Computed values

We ran r²SCAN-D4//ωB97X-D3(BJ) on the gas-phase reaction HfCpCl3 + HOSiH2OSiH2OH → Hf(OSiH2OSiH2OH)CpCl2 + HCl (path: proton relay through the neighboring OH; second reactant: a molecular model of a pair of neighbouring silanols; surface modeled: silica) (remark: not checked against measurements; the direct proton transfer may be lower) and found that its singlet TS enthalpy relative to isolated reactants (T = 298 K) is -12.1 kJ/mol. We ran PBE0-D3(BJ)//ωB97X-D3(BJ) on TaCl5 + (CH3)3CNH2 → Ta((CH3)3CNH)Cl4 + HCl (protonolysis, gas phase) (remark: the same calculation in ωB97M-V missed its lab check on activation energies) and found that its singlet TS enthalpy relative to isolated reactants (T = 298 K) is 24.7 kJ/mol. We ran CCSD(T)//PBE0-D3(BJ) on the gas-phase reaction SiH2Me2 + NH3 → SiHMe2(NH2) + H2 (remark: not checked against measurements; the barrier from the reactants' complex may be much higher) and found that its enthalpy of activation at 298 K (one step, relative to separated reactants) is 175.5 kJ/mol. We ran ωB97M(2)//ωB97M-V on the gas-phase reaction Mo(NMe2)4 + HF → MoF(NMe2)3 + HNMe2 (remark: not checked against measurements; the reactants first form a complex; a lower saddle may have been missed; the barrier from the reactants' complex may be much higher) and found that its enthalpy of activation at 298 K (one step, relative to separated reactants) is -42.1 kJ/mol. We ran ωB97M(2)//PBE0-D3(BJ) on the gas-phase reaction BH2OCH(CH2N(CH3)2)(CH3) → CH3N(CH3)CH2CHCH2 + BH2OH (remark: the same calculation in ωB97M-V missed its lab check on main-group barriers) and found that its transition-state enthalpy relative to reactants at 298 K, one step is 256.7 kJ/mol. When the gas-phase reaction SiH3CH2CHCH2 → CH3CHCH2 + SiH2 is calculated with ωB97M-V//PBE0-D3(BJ) (remark: this method missed its lab check on main-group barriers), the transition-state enthalpy relative to reactants at 298 K, one step is 286.7 kJ/mol. We ran ωB97M(2)//PBE0-D3(BJ) on the gas-phase reaction AsH2(NHMe) → AsH3 + HN=CH2 (remark: not checked against measurements) and found that its HTS − H_reactants at 298 K, single step is 279.4 kJ/mol. When the gas-phase reaction SiH(CH3)3 + HCOOH → SiH(CH3)2(OCHO) + CH4 is calculated with PBE0-D3(BJ)//ωB97X-D3(BJ) (remark: the same calculation in ωB97M-V missed its lab check on activation energies), the singlet TS enthalpy relative to isolated reactants (T = 298 K) is 148.4 kJ/mol. When the gas-phase ligand exchange Pt(CH3)2(CO)2 + BH3 → PtH(CH3)(CO)2 + BH2CH3 is calculated with ωB97M-V//ωB97X-D3(BJ) (remark: not checked against measurements), the singlet TS enthalpy relative to isolated reactants (T = 298 K) is 2.9 kJ/mol. When the gas-phase reaction SrCp2 + NH3 → SrCp(NH2) + CpH is calculated with r²SCAN-D4//ωB97M-V (remark: not checked against measurements; the saddle lies below the separated products; the barrier from the reactants' complex may be much higher), the enthalpy of activation at 298 K (one step, relative to separated reactants) is 72.9 kJ/mol. When the gas-phase protolysis SiCl4 + CH3CH(CH3)OH → SiCl3OCH(CH3)2 + HCl is calculated with r²SCAN-D4//ωB97X-D3(BJ) (remark: the same calculation in ωB97M-V missed its lab check on activation energies; part of the path wasn't followed, so the barrier may be higher), the singlet TS enthalpy relative to isolated reactants (T = 298 K) is 47.0 kJ/mol. We ran ωB97M-V//ωB97X-D3(BJ) on the gas-phase protolysis Ru(C2H5)Cp(CO)2 + HI → RuCpI(CO)2 + C2H6 (remark: this method missed its lab check on activation energies) and found that its singlet TS enthalpy relative to isolated reactants (T = 298 K) is 60.5 kJ/mol. We ran CCSD(T)//PBE0-D3(BJ) on the gas-phase reaction WOBr4 + H2 → W(O)HBr3 + HBr (remark: not checked against measurements) and found that its enthalpy of activation at 298 K (one step, relative to separated reactants) is 107.2 kJ/mol. When the gas-phase reaction Hf(CH3)2Cp2 → Hf(cyclo[CCHCHCHCH])(CH3)Cp + CH4 is calculated with RPBE//PBE0-D3(BJ) (remark: the same calculation in ωB97M-V missed its lab check on main-group barriers), the transition-state enthalpy relative to reactants at 298 K, one step is 221.9 kJ/mol. When gas-phase ligand exchange between Al(CH3)2Cl and Si2H6 to form AlH(CH3)2 and SiH3SiH2Cl is calculated with PBE0-D3(BJ)//ωB97X-D3(BJ) (remark: not checked against measurements; the saddle lies below the separated products), the singlet TS enthalpy relative to isolated reactants (T = 298 K) is 65.2 kJ/mol. When the gas-phase reaction Si(OtBu)4 → Si(OH)(OtBu)3 + Me2C=CH2 is calculated with r²SCAN-D4//PBE0-D3(BJ) (remark: not checked against measurements), the HTS − H_reactants at 298 K, single step is 208.9 kJ/mol. We ran PBE0-D3(BJ)//ωB97X-D3(BJ) on the gas-phase insertion Si(CH3)3(N(CH3)2) + SiF2 → CH3N(CH3)Si(CH3)2SiF2CH3 (remark: the same calculation in ωB97M-V missed its lab check on activation energies) and found that its singlet TS enthalpy relative to isolated reactants (T = 298 K) is 91.8 kJ/mol. We ran optB88-vdW//PBE0-D3(BJ) on the gas-phase reaction Al(N(CH3)2)2(dmap) → AlH(N(CH3)2)(dmap) + CH3NCH2 (dmap: 1-dimethylamino-2-propoxide) (remark: the same calculation in ωB97M-V missed its lab check on main-group barriers) and found that its transition-state enthalpy relative to reactants at 298 K, one step is 191.3 kJ/mol. We ran ωB97M-V//PBE0-D3(BJ) on the gas-phase reaction Sb(NiPr2)3 → SbH(NiPr2)2 + iPrN=CMe2 (remark: not checked against measurements) and found that its HTS − H_reactants at 298 K, single step is 231.7 kJ/mol, its Gibbs free energy of activation at 298 K and 1 bar (one step) is 230 kJ/mol, its Gibbs free energy of activation at 500 K and 1 bar (one step) is 230 kJ/mol and its Gibbs free energy of activation at 700 K and 1 bar (one step) is 229 kJ/mol. We ran PBE0-D3(BJ) on the gas-phase reaction CrO2(OiPr)2 → CrO2H(OiPr) + Me2CO (remark: not checked against measurements) and found that its HTS − H_reactants at 298 K, single step is 192.3 kJ/mol and its entropy of activation at 298 K and 1 bar (one step) is 7 J/(mol K). When the gas-phase reaction InMe2Cl + NH3 → InMeCl(NH2) + CH4 is calculated with ωB97M(2)//PBE0-D3(BJ) (remark: not checked against measurements; the barrier from the reactants' complex may be much higher), the enthalpy of activation at 298 K (one step, relative to separated reactants) is 87.1 kJ/mol. We ran ωB97M(2)//PBE0-D3(BJ) on the gas-phase reaction Ge(NEt2)4 → Ge(NHEt)(NEt2)3 + C2H4 (remark: not checked against measurements) and found that its HTS − H_reactants at 298 K, single step is 270.0 kJ/mol. We ran ωB97M-V//ωB97X-D3(BJ) on the gas-phase oxidative addition Pt(acac)2 + NH3 → PtH(acac)2(NH2) (acac: acetylacetonate) (remark: this method missed its lab check on activation energies) and found that its singlet TS enthalpy relative to isolated reactants (T = 298 K) is 170.1 kJ/mol. When the gas-phase reaction PbH4 → PbH2 + H2 is calculated with CCSD(T)//PBE0-D3(BJ) (remark: not checked against measurements), the HTS − H_reactants at 298 K, single step is 160.4 kJ/mol. When the gas-phase reaction SbH2(NHtBu) → SbH + tBuNH2 is calculated with ωB97M(2)//PBE0-D3(BJ) (remark: not checked against measurements; the products need a change of spin), the HTS − H_reactants at 298 K, single step is 175.6 kJ/mol. We ran ωB97M-V//PBE0-D3(BJ) on the gas-phase reaction Rh(C5Me5)(cod) + NH3 → Rh(NH2)(cod) + C5Me5H (cod: 1,5-cyclooctadiene) (remark: not checked against measurements; the saddle lies below the separated products; the barrier from the reactants' complex may be much higher) and found that its enthalpy of activation at 298 K (one step, relative to separated reactants) is 186.9 kJ/mol, its one-step Gibbs activation energy at 298 K and 1 bar with respect to the free reactants is 237 kJ/mol, its one-step Gibbs activation energy at 500 K and 1 bar with respect to the free reactants is 271 kJ/mol and its one-step Gibbs activation energy at 700 K and 1 bar with respect to the free reactants is 306 kJ/mol. When the gas-phase reaction Ca(Me-amd)2 + H2O → Ca(OH)(Me-amd) + HMe-amd (Me-amd: N,N'-dimethylacetamidinato) is calculated with ωB97M-V//PBE0-D3(BJ) (remark: not checked against measurements; the saddle lies below the separated products; the reactants first form a complex; the barrier from the reactants' complex may be much higher), the enthalpy of activation at 298 K (one step, relative to separated reactants) is -62.8 kJ/mol, the one-step Gibbs activation energy at 298 K and 1 bar with respect to the free reactants is -19 kJ/mol, the one-step Gibbs activation energy at 500 K and 1 bar with respect to the free reactants is 12 kJ/mol and the one-step Gibbs activation energy at 700 K and 1 bar with respect to the free reactants is 42 kJ/mol. When the gas-phase reaction SiH3Cl + NH3 → SiH3(NH2) + HCl is calculated with CCSD(T)//PBE0-D3(BJ) (remark: not checked against measurements; the barrier from the reactants' complex may be much higher), the enthalpy of activation at 298 K (one step, relative to separated reactants) is 61.3 kJ/mol. We ran optB88-vdW//PBE0-D3(BJ) on the gas-phase reaction Al(C2H5)2I → AlH(C2H5)I + C2H4 (remark: the same calculation in ωB97M-V missed its lab check on main-group barriers) and found that its transition-state enthalpy relative to reactants at 298 K, one step is 116.4 kJ/mol. We ran PBE0-D3(BJ) on the gas-phase reaction GeH3(SH) → GeH2 + H2S (remark: not checked against measurements; the saddle lies below the separated products) and found that its HTS − H_reactants at 298 K, single step is 192.6 kJ/mol and its entropy of activation at 298 K and 1 bar (one step) is 6 J/(mol K). When the gas-phase reaction HfH4 + H2S → HfH3(SH) + H2 is calculated with CCSD(T)//PBE0-D3(BJ) (remark: not checked against measurements; the reactants first form a complex; the barrier from the reactants' complex may be much higher), the enthalpy of activation at 298 K (one step, relative to separated reactants) is -23.6 kJ/mol. We ran PW6B95-D3(BJ)//ωB97X-D3(BJ) on the abstraction reaction BBr3 + SiH3 → BBr2 + SiH3Br in the gas phase (remark: the same calculation in ωB97M-V missed its lab check on activation energies; the saddle lies below the separated products) and found that its ΔH‡(298 K) relative to separated reactants on the doublet surface is 16.5 kJ/mol.